Compound, Symmetry, Case, Method, Remark, Al 2p XPS chemical shift relative to the defect-free host [eV]
alpha-Al₂O₃, R-3c, "P(Al), charge +2, atom: Al with 6 O at 1.81 to 2.03 Å, 2.7 Å from the defect", PBEsol ΔSCF on r²SCAN geometries, "such values missed their lab check, which had only other elements", 0.97